Calculated properties

* isolated neutral C–Tl diatomic system, energy: CM frame, scattering: classical, potential: repulsive part, state: lowest found: scalar-relativistic r²SCAN (remark: not checked against measurements) momentum transfer cross-section σmt at a collision energy of 100 eV 2.93 Å², momentum transfer cross-section σmt at a collision energy of 300 eV 1.73 Å², momentum transfer cross-section σmt at a collision energy of 1000 eV 0.870 Å², momentum transfer cross-section σmt at a collision energy of 3000 eV 0.403 Å²
* isolated neutral Si–Hf diatomic system, energy: CM frame, scattering: classical, potential: repulsive part, state: lowest found: scalar-relativistic MP2 (remark: not checked against measurements; less sure, as one determinant describes the pair poorly) momentum transfer cross-section σmt at a collision energy of 100 eV 3.93 Å², momentum transfer cross-section σmt at a collision energy of 300 eV 2.40 Å², momentum transfer cross-section σmt at a collision energy of 1000 eV 1.23 Å²
* an isolated pair of neutral Cl and Te atoms, lowest electronic state found, classical scattering by the repulsive part of the potential, by centre-of-mass energy: scalar-relativistic ωB97M-V (remark: not checked against measurements) momentum transfer cross-section σmt at a collision energy of 100 eV 4.60 Å², momentum transfer cross-section σmt at a collision energy of 300 eV 2.73 Å², momentum transfer cross-section σmt at a collision energy of 1000 eV 1.38 Å², momentum transfer cross-section σmt at a collision energy of 3000 eV 0.667 Å²
* isolated neutral Rb–Re diatomic system, energy: CM frame, scattering: classical, potential: repulsive part, state: lowest found: scalar-relativistic LDA (remark: not checked against measurements) momentum transfer cross-section σmt at a collision energy of 100 eV 4.99 Å², momentum transfer cross-section σmt at a collision energy of 300 eV 3.23 Å², momentum transfer cross-section σmt at a collision energy of 1000 eV 1.84 Å², momentum transfer cross-section σmt at a collision energy of 3000 eV 1.02 Å²
* isolated neutral Xe–W diatomic system, energy: CM frame, scattering: classical, potential: repulsive part, state: lowest found: scalar-relativistic ωB97M-V (remark: not checked against measurements) momentum transfer cross-section σmt at a collision energy of 100 eV 6.00 Å², momentum transfer cross-section σmt at a collision energy of 300 eV 3.82 Å², momentum transfer cross-section σmt at a collision energy of 1000 eV 2.16 Å², momentum transfer cross-section σmt at a collision energy of 3000 eV 1.21 Å²
* isolated neutral Se–La diatomic system, energy: CM frame, scattering: classical, potential: repulsive part, state: lowest found: scalar-relativistic CCSD(T) (remark: not checked against measurements; less sure, as one determinant describes the pair poorly) momentum transfer cross-section σmt at a collision energy of 100 eV 5.43 Å², momentum transfer cross-section σmt at a collision energy of 300 eV 3.34 Å², momentum transfer cross-section σmt at a collision energy of 1000 eV 1.80 Å², momentum transfer cross-section σmt at a collision energy of 3000 eV 0.945 Å²
* isolated neutral In–Te diatomic system, energy: CM frame, scattering: classical, potential: repulsive part, state: lowest found: scalar-relativistic LDA (remark: not checked against measurements) momentum transfer cross-section σmt at a collision energy of 100 eV 5.46 Å², momentum transfer cross-section σmt at a collision energy of 300 eV 3.60 Å², momentum transfer cross-section σmt at a collision energy of 1000 eV 2.06 Å², momentum transfer cross-section σmt at a collision energy of 3000 eV 1.11 Å²
* an isolated pair of neutral As and Tl atoms, lowest electronic state found, classical scattering by the repulsive part of the potential, by centre-of-mass energy: scalar-relativistic Hartree-Fock (remark: not checked against measurements) momentum transfer cross-section σmt at a collision energy of 100 eV 4.98 Å², momentum transfer cross-section σmt at a collision energy of 300 eV 3.24 Å², momentum transfer cross-section σmt at a collision energy of 1000 eV 1.86 Å², momentum transfer cross-section σmt at a collision energy of 3000 eV 1.02 Å²
* isolated neutral Fe–Fe diatomic system, energy: CM frame, scattering: classical, potential: repulsive part, state: lowest found: scalar-relativistic LDA (remark: not checked against measurements) momentum transfer cross-section σmt at a collision energy of 100 eV 2.85 Å², momentum transfer cross-section σmt at a collision energy of 300 eV 1.83 Å², momentum transfer cross-section σmt at a collision energy of 1000 eV 1.01 Å², momentum transfer cross-section σmt at a collision energy of 3000 eV 0.539 Å²
* an isolated pair of neutral Al and As atoms, lowest electronic state found, classical scattering by the repulsive part of the potential, by centre-of-mass energy: scalar-relativistic r²SCAN (remark: not checked against measurements) momentum transfer cross-section σmt at a collision energy of 100 eV 3.16 Å², momentum transfer cross-section σmt at a collision energy of 300 eV 1.83 Å², momentum transfer cross-section σmt at a collision energy of 1000 eV 0.926 Å², momentum transfer cross-section σmt at a collision energy of 3000 eV 0.426 Å²
* isolated neutral Ca–Cr diatomic system, energy: CM frame, scattering: classical, potential: repulsive part, state: lowest found: scalar-relativistic CCSD(T) (remark: not checked against measurements) momentum transfer cross-section σmt at a collision energy of 100 eV 3.17 Å², momentum transfer cross-section σmt at a collision energy of 300 eV 1.84 Å², momentum transfer cross-section σmt at a collision energy of 1000 eV 0.969 Å², momentum transfer cross-section σmt at a collision energy of 3000 eV 0.458 Å²
* an isolated pair of neutral Zr and Hg atoms, lowest electronic state found, classical scattering by the repulsive part of the potential, by centre-of-mass energy: scalar-relativistic r²SCAN (remark: not checked against measurements) momentum transfer cross-section σmt at a collision energy of 100 eV 5.43 Å², momentum transfer cross-section σmt at a collision energy of 300 eV 3.49 Å², momentum transfer cross-section σmt at a collision energy of 1000 eV 2.02 Å², momentum transfer cross-section σmt at a collision energy of 3000 eV 1.12 Å²
* isolated neutral Sc–Tc diatomic system, energy: CM frame, scattering: classical, potential: repulsive part, state: lowest found: scalar-relativistic PBE0 (remark: not checked against measurements) momentum transfer cross-section σmt at a collision energy of 100 eV 3.65 Å², momentum transfer cross-section σmt at a collision energy of 300 eV 2.37 Å², momentum transfer cross-section σmt at a collision energy of 1000 eV 1.32 Å², momentum transfer cross-section σmt at a collision energy of 3000 eV 0.660 Å²
* isolated neutral Fe–Nb diatomic system, energy: CM frame, scattering: classical, potential: repulsive part, state: lowest found: scalar-relativistic MP2 (remark: not checked against measurements; less sure, as one determinant describes the pair poorly; far from CCSD(T), as second order isn't enough) momentum transfer cross-section σmt at a collision energy of 100 eV 3.46 Å², momentum transfer cross-section σmt at a collision energy of 300 eV 2.31 Å², momentum transfer cross-section σmt at a collision energy of 1000 eV 1.35 Å², momentum transfer cross-section σmt at a collision energy of 3000 eV 0.708 Å²
* isolated neutral Ne–Cu diatomic system, energy: CM frame, scattering: classical, potential: repulsive part, state: lowest found: scalar-relativistic LDA (remark: not checked against measurements) momentum transfer cross-section σmt at a collision energy of 100 eV 2.54 Å², momentum transfer cross-section σmt at a collision energy of 300 eV 1.46 Å², momentum transfer cross-section σmt at a collision energy of 1000 eV 0.694 Å², momentum transfer cross-section σmt at a collision energy of 3000 eV 0.322 Å²
* isolated neutral Mn–Ru diatomic system, energy: CM frame, scattering: classical, potential: repulsive part, state: lowest found: scalar-relativistic r²SCAN (remark: not checked against measurements) momentum transfer cross-section σmt at a collision energy of 100 eV 3.58 Å², momentum transfer cross-section σmt at a collision energy of 300 eV 2.35 Å², momentum transfer cross-section σmt at a collision energy of 1000 eV 1.36 Å², momentum transfer cross-section σmt at a collision energy of 3000 eV 0.719 Å²
* isolated neutral S–S diatomic system, energy: CM frame, scattering: classical, potential: repulsive part, state: lowest found: scalar-relativistic ωB97M-V (remark: not checked against measurements) momentum transfer cross-section σmt at a collision energy of 100 eV 3.18 Å², momentum transfer cross-section σmt at a collision energy of 300 eV 1.76 Å², momentum transfer cross-section σmt at a collision energy of 1000 eV 0.773 Å², momentum transfer cross-section σmt at a collision energy of 3000 eV 0.327 Å²
* isolated neutral Ti–In diatomic system, energy: CM frame, scattering: classical, potential: repulsive part, state: lowest found: scalar-relativistic MP2 (remark: not checked against measurements) momentum transfer cross-section σmt at a collision energy of 100 eV 4.46 Å², momentum transfer cross-section σmt at a collision energy of 300 eV 2.66 Å², momentum transfer cross-section σmt at a collision energy of 1000 eV 1.41 Å², momentum transfer cross-section σmt at a collision energy of 3000 eV 0.727 Å²
* isolated neutral Xe–Hg diatomic system, energy: CM frame, scattering: classical, potential: repulsive part, state: lowest found: scalar-relativistic LDA (remark: not checked against measurements) momentum transfer cross-section σmt at a collision energy of 100 eV 6.05 Å², momentum transfer cross-section σmt at a collision energy of 300 eV 3.96 Å², momentum transfer cross-section σmt at a collision energy of 1000 eV 2.32 Å², momentum transfer cross-section σmt at a collision energy of 3000 eV 1.29 Å²
* isolated neutral Mg–Co diatomic system, energy: CM frame, scattering: classical, potential: repulsive part, state: lowest found: scalar-relativistic ωB97M-V (remark: not checked against measurements) momentum transfer cross-section σmt at a collision energy of 100 eV 2.79 Å², momentum transfer cross-section σmt at a collision energy of 300 eV 1.63 Å², momentum transfer cross-section σmt at a collision energy of 1000 eV 0.764 Å², momentum transfer cross-section σmt at a collision energy of 3000 eV 0.351 Å²
* an isolated pair of neutral Ne and Mg atoms, lowest electronic state found, classical scattering by the repulsive part of the potential, by centre-of-mass energy: scalar-relativistic r²SCAN (remark: not checked against measurements) momentum transfer cross-section σmt at a collision energy of 100 eV 2.27 Å², momentum transfer cross-section σmt at a collision energy of 300 eV 1.15 Å², momentum transfer cross-section σmt at a collision energy of 1000 eV 0.465 Å², momentum transfer cross-section σmt at a collision energy of 3000 eV 0.185 Å²
* isolated neutral Fe–Mo diatomic system, energy: CM frame, scattering: classical, potential: repulsive part, state: lowest found: scalar-relativistic ωB97M-V (remark: not checked against measurements) momentum transfer cross-section σmt at a collision energy of 100 eV 3.53 Å², momentum transfer cross-section σmt at a collision energy of 300 eV 2.32 Å², momentum transfer cross-section σmt at a collision energy of 1000 eV 1.35 Å², momentum transfer cross-section σmt at a collision energy of 3000 eV 0.715 Å²
* isolated neutral Li–Cu diatomic system, energy: CM frame, scattering: classical, potential: repulsive part, state: lowest found: scalar-relativistic PBE0 (remark: not checked against measurements) momentum transfer cross-section σmt at a collision energy of 100 eV 1.48 Å², momentum transfer cross-section σmt at a collision energy of 300 eV 0.755 Å², momentum transfer cross-section σmt at a collision energy of 1000 eV 0.307 Å², momentum transfer cross-section σmt at a collision energy of 3000 eV 0.119 Å²
* isolated neutral He–S diatomic system, energy: CM frame, scattering: classical, potential: repulsive part, state: lowest found: scalar-relativistic PBE0 (remark: not checked against measurements) momentum transfer cross-section σmt at a collision energy of 100 eV 1.08 Å², momentum transfer cross-section σmt at a collision energy of 300 eV 0.518 Å², momentum transfer cross-section σmt at a collision energy of 1000 eV 0.166 Å², momentum transfer cross-section σmt at a collision energy of 3000 eV 0.0478 Å²
* isolated neutral B–P diatomic system, energy: CM frame, scattering: classical, potential: repulsive part, state: lowest found: scalar-relativistic r²SCAN (remark: not checked against measurements) momentum transfer cross-section σmt at a collision energy of 100 eV 1.77 Å², momentum transfer cross-section σmt at a collision energy of 300 eV 0.859 Å², momentum transfer cross-section σmt at a collision energy of 1000 eV 0.348 Å², momentum transfer cross-section σmt at a collision energy of 3000 eV 0.122 Å²
* isolated neutral Fe–Ge diatomic system, energy: CM frame, scattering: classical, potential: repulsive part, state: lowest found: scalar-relativistic PBE0 (remark: not checked against measurements) momentum transfer cross-section σmt at a collision energy of 100 eV 3.60 Å², momentum transfer cross-section σmt at a collision energy of 300 eV 2.25 Å², momentum transfer cross-section σmt at a collision energy of 1000 eV 1.17 Å², momentum transfer cross-section σmt at a collision energy of 3000 eV 0.594 Å²
* an isolated pair of neutral Na and Cr atoms, lowest electronic state found, classical scattering by the repulsive part of the potential, by centre-of-mass energy: scalar-relativistic LDA (remark: not checked against measurements) momentum transfer cross-section σmt at a collision energy of 100 eV 2.80 Å², momentum transfer cross-section σmt at a collision energy of 300 eV 1.49 Å², momentum transfer cross-section σmt at a collision energy of 1000 eV 0.689 Å², momentum transfer cross-section σmt at a collision energy of 3000 eV 0.312 Å²
* isolated neutral P–Pt diatomic system, energy: CM frame, scattering: classical, potential: repulsive part, state: lowest found: scalar-relativistic Hartree-Fock (remark: not checked against measurements) momentum transfer cross-section σmt at a collision energy of 100 eV 3.98 Å², momentum transfer cross-section σmt at a collision energy of 300 eV 2.54 Å², momentum transfer cross-section σmt at a collision energy of 1000 eV 1.35 Å², momentum transfer cross-section σmt at a collision energy of 3000 eV 0.689 Å²
* isolated neutral V–Re diatomic system, energy: CM frame, scattering: classical, potential: repulsive part, state: lowest found: scalar-relativistic CCSD(T) (remark: not checked against measurements) momentum transfer cross-section σmt at a collision energy of 100 eV 3.82 Å², momentum transfer cross-section σmt at a collision energy of 300 eV 2.57 Å², momentum transfer cross-section σmt at a collision energy of 1000 eV 1.51 Å², momentum transfer cross-section σmt at a collision energy of 3000 eV 0.820 Å²
* isolated neutral Cr–Tc diatomic system, energy: CM frame, scattering: classical, potential: repulsive part, state: lowest found: scalar-relativistic CCSD(T) (remark: not checked against measurements; less sure, as one determinant describes the pair poorly) momentum transfer cross-section σmt at a collision energy of 100 eV 3.52 Å², momentum transfer cross-section σmt at a collision energy of 300 eV 2.32 Å², momentum transfer cross-section σmt at a collision energy of 1000 eV 1.35 Å², momentum transfer cross-section σmt at a collision energy of 3000 eV 0.701 Å²
* isolated neutral Cu–W diatomic system, energy: CM frame, scattering: classical, potential: repulsive part, state: lowest found: scalar-relativistic LDA (remark: not checked against measurements) momentum transfer cross-section σmt at a collision energy of 100 eV 4.12 Å², momentum transfer cross-section σmt at a collision energy of 300 eV 2.70 Å², momentum transfer cross-section σmt at a collision energy of 1000 eV 1.58 Å², momentum transfer cross-section σmt at a collision energy of 3000 eV 0.893 Å²
* isolated neutral Be–Rh diatomic system, energy: CM frame, scattering: classical, potential: repulsive part, state: lowest found: scalar-relativistic LDA (remark: not checked against measurements) momentum transfer cross-section σmt at a collision energy of 100 eV 2.09 Å², momentum transfer cross-section σmt at a collision energy of 300 eV 1.18 Å², momentum transfer cross-section σmt at a collision energy of 1000 eV 0.536 Å², momentum transfer cross-section σmt at a collision energy of 3000 eV 0.226 Å²